Simulation summary

rev-vdW-DF2 predicts that Sc(CH3)Cp2 adsorbed on Al/Sc-terminated Al3Sc(111) (remark: some starts fell apart, so it may be short-lived) has a length of the longest Sc-H bond within the adsorbed species of 2.26 angstrom and a longest C–C bond in the adsorbed species of 1.43 angstrom.